Comparing methods with experiment: C12

D022 TiAl3 (I4/mmm)
- calculated, DFT (r2SCAN): 92.35 GPa
- calculated, hybrid DFT (HSE06): 93.47 GPa
- calculated, DFT-PBE: 84.44 GPa
- calculated, DFT-PBEsol: 89.37 GPa
- calculated, PET-OMat-S (machine-learned potential): 79.48 GPa
- calculated, CHGNet 0.3.0 (machine-learned potential): 75.51 GPa
- calculated, DFT (LDA): 91.64 GPa
- calculated, PET-OMAD-S (machine-learned potential): 79.38 GPa
- measured: 57.7 GPa (tetragonal, single crystal)

CsCl-type TlBr (Pm-3m)
- calculated, DFT-PBEsol: 19.26 GPa
- calculated, r²SCAN0: 15.2 GPa
- calculated, hybrid DFT (HSE06): 11.9 GPa
- calculated, DFT (LDA): 25.2 GPa
- calculated, HSE06+D3: 16.5 GPa
- calculated, DFT (r2SCAN): 15.66 GPa
- calculated, DFT-PBE: 11.8 GPa
- calculated, PBE0: 12.5 GPa
- measured: 14.8 GPa (single crystal, 293 K, ultrasonic)
- measured: 15 GPa (CsCl type)
- measured: 14.58 GPa (cubic, single crystal, 298 K)

CdIn2S4 (Fd-3m)
- calculated, PET-OMat-S (machine-learned potential): 55.69 GPa
- calculated, DFT-PBEsol: 64.49 GPa
- calculated, DFT (r2SCAN): 65.2 GPa
- measured: 24.6 GPa (spinel, 300 K, Brillouin scattering)

B2 CsBr
- calculated, DFT-PBEsol: 8.19 GPa
- calculated, DFT (LDA): 13.41 GPa
- calculated, hybrid DFT (HSE06): 5.7 GPa
- calculated, PET-OMAD-S (machine-learned potential): 8.05 GPa
- calculated, DFT (r2SCAN): 8.01 GPa
- calculated, RPBE: 1.7 GPa
- calculated, DFT-PBE: 5 GPa
- calculated, AM05: 4.5 GPa
- measured: 8.07 GPa (CsCl type, single crystal, 298 K, adiabatic)
- measured: 7.8 GPa (300 K)
- measured: 8.27 GPa (CsCl type, single crystal, 286 K)